DFT results

We ran HSE06 + SOC on Ca2Pd2Ge (Fdd2) and found that its ni(300 K) is 2.1e+20 cm^-3, its ni(600 K) is 3e+20 cm^-3 and its ni(900 K) is 4.3e+20 cm^-3.
When Cu2ZnGeTe2S2 (C2) (T = 300 K) is calculated with DFT-r2SCAN, the median mean free path of heat-carrying phonons is 110 nm, the median group velocity of heat-carrying phonons is 2.3 km/s and the median lifetime of heat-carrying phonons is 49 ps.
We ran DFT-r2SCAN on GaZrSbO6 (P42nm) and found that its static dielectric constant is 17.6.
When ordered Hg0.5Zn0.5Se (Pmn2_1) (T = 300 K) is calculated with r2SCAN+rVV10, the κL along a is 1.4 W/m-K, the b-direction phonon thermal conductivity kph is 0.61 W/m-K and the lattice part of the thermal conductivity along c is 0.99 W/m-K.
We ran r2SCAN + SOC on holes in α-KNO3 (Pnma) (remark: The holes are so heavy that they may hop rather than move in bands, which the calculation assumes) and found that its thermoelectric power at 600 K and a carrier density of 1e+18 cm⁻³ is 825 μV K⁻¹, its thermoelectric power at 600 K and a carrier density of 1e+19 cm⁻³ is 627 μV K⁻¹, its thermoelectric power at 600 K and a carrier density of 1e+20 cm⁻³ is 428 μV K⁻¹ and its thermoelectric power at 600 K and a carrier density of 1e+21 cm⁻³ is 229 μV K⁻¹.
We ran HSE06 + SOC on CdInSbS (R3m) and found that its Seebeck coefficient Sa of the undoped material at 300 K is 49 μV K⁻¹, its Seebeck coefficient Sa of the undoped material at 600 K is 65 μV K⁻¹, its Seebeck coefficient Sa of the undoped material at 900 K is 59 μV K⁻¹, its intrinsic c-axis thermopower at 300 K is -205 μV K⁻¹, its intrinsic c-axis thermopower at 600 K is -210 μV K⁻¹ and its intrinsic c-axis thermopower at 900 K is -208 μV K⁻¹.
When electrons in NaLuS2 (R-3m) is calculated with r2SCAN + SOC, the thermoelectric power at 300 K and a carrier density of 1e+18 cm⁻³ is -535 μV K⁻¹, the thermoelectric power at 300 K and a carrier density of 1e+19 cm⁻³ is -338 μV K⁻¹, the thermoelectric power at 300 K and a carrier density of 1e+20 cm⁻³ is -156 μV K⁻¹ and the thermoelectric power at 300 K and a carrier density of 1e+21 cm⁻³ is -43 μV K⁻¹.
We ran r2SCAN + SOC on hole transport in BaZn2Sb2 (Pnma) (remark: The undoped crystal's own electrons and holes change the coefficient by 10 μV/K or more up to 10¹⁹ per cm³ at 300 K, up to 10²⁰ at 600 K and up to 10²⁰ at 900 K, and the second set's often at heavier doping and lower temperature too. Those values, of which some even have their sign reversed, hang on the overlap, and on giving electrons and holes the same relaxation time. r2SCAN can close a real gap. HSE06 gives these bands a gap of 0.05 eV) and found that its thermoelectric power at 600 K and a carrier density of 1e+18 cm⁻³ is -54 μV K⁻¹, its thermoelectric power at 600 K and a carrier density of 1e+19 cm⁻³ is -37 μV K⁻¹, its thermoelectric power at 600 K and a carrier density of 1e+20 cm⁻³ is 89 μV K⁻¹ and its thermoelectric power at 600 K and a carrier density of 1e+21 cm⁻³ is 42 μV K⁻¹.